First-principles data

a-SiO2 with a surface OH coverage of 4.1 per nm², bis(ethylcyclopentadienyl)ruthenium adsorbed on a full inhibitor layer of benzotriazole (bound by benzotriazole + OH* → C6H4N3* + H2O; 2.1 per nm²), A = 1.45 nm² per cell / r2SCAN+rVV10 (remark: one patch of a glass that a learned potential made; the slab has a lower form) / shortest distance from the molecule's H to an inhibitor's C: 2.60 Å / h(Ru) of the precursor above the uppermost heavy atom of the unperturbed layer: 0.4 Å / net Bader charge of the adsorbed molecule: 0.01 e
a-HfO2 with a surface OH coverage of 6.7 per nm², dimethylbis(methylcyclopentadienyl)hafnium adsorbed on a full inhibitor layer of aniline (bound by aniline + OH* → C6H6N* + H2O; 4.2 per nm²), A = 1.19 nm² per cell / r2SCAN+rVV10 (remark: crowded by its periodic images; one patch of a glass that a learned potential made) / shortest distance from the molecule's H to an inhibitor's C: 2.51 Å / h(Hf) of the precursor above the uppermost heavy atom of the unperturbed layer: 1.8 Å / net Bader charge of the adsorbed molecule: -0.01 e